DFT results

Rb2RhCo2S4 in Fmmm | r²SCAN+rVV10 | net moment: 0.33 μB per atom
Cr2Rh3Pt4 in C2/m, (001) slab, 15.3 Å thick film | vdW-DF-cx (remark: not the ground state) | net moment: 0.36 μB per atom
CsTmS2 in R-3m, (11-20) surface, 4.0 Å film | PBEsol | net moment: 0.50 μB per atom
FePt3Ga in C2/c, (001) slab, 4.4 Å thick film | HSE06 | net moment: 0.86 μB per atom
Li2NiO2, (0001) slab, around 10 angstroms thick, outermost lithium swapped out for copper | r2SCAN | net moment: 0.39 μB per atom
VNbO4 in I41/a, (001) surface, 10.1 Å film | r2SCAN | net moment: 0.33 μB per atom
IrCo5 in Cm, (010) slab, 5.1 Å thick film | r2SCAN | net moment: 1.74 μB per atom
RhNi3 in I4/mmm, (100) surface, 3.5 Å film | HSEsol (remark: doubtful: the cells may be in different spin or electronic states, so their differences needn't come from the stated change) | net moment: 1.00 μB per atom
Co2PtCu2 in Immm, (110) surface, 8.4 Å film | optPBE-vdW | net moment: 0.70 μB per atom
Sr3Co2O4Cl2 in I4/mmm, (101) surface, 7.6 Å film | r²SCAN+rVV10 | net moment: 0.46 μB per atom
CoPdNi2 in P3m1, (11-20) slab, 6.4 Å thick film | r2SCAN | net moment: 0.96 μB per atom
CaMnSb2 in P4/nmm | rev-vdW-DF2 (remark: not the ground state) | net moment: 0.75 μB per atom
Cs4RuO4, (010) slab, with a thickness of about 13 Å, orientation given in the ordered crystal's own axes | HSE06 | net moment: 0.22 μB per atom
Co3Ni2Al5, (101) slab, approximately 11 Å thick, {510} in cubic notation | r2SCAN | net moment: 0.21 μB per atom
Rh2O3(II)-type Fe2O3 in Pbcn, (100) surface, 6.9 Å film | PBEsol | net moment: 0.80 μB per atom
CoZnSn in Ama2, (010) slab, 8.1 Å thick film | r2SCAN | net moment: 0.45 μB per atom
Mn2ZnGa in Fm-3m, (110) surface, 8.3 Å film | HSE06 | net moment: 2.09 μB per atom
Gd2SCl4 in C2/c | HISS | net moment: 2.00 μB per atom
chromium monogermanide, (10-10) slab, around 12 angstroms thick, outermost germanium swapped out for lead | PBEsol | net moment: 0.12 μB per atom
Co2Pd3Ni in P1 | HSE06 | net moment: 1.02 μB per atom
Fe5Co2 in R-3m, (0001) surface, 11.3 Å film | r2SCAN | net moment: 2.49 μB per atom
Ir5CoAl4 in P4/mmm, (110) surface, 6.3 Å film | r2SCAN | net moment: 0.31 μB per atom
LiSr2RuO6 in I4/m | LDA | net moment: 0.00 μB per atom
BaSr, (10-10) slab, around 11 angstroms thick, outermost barium swapped out for europium | rMS-RPBEl | net moment: 1.37 μB per atom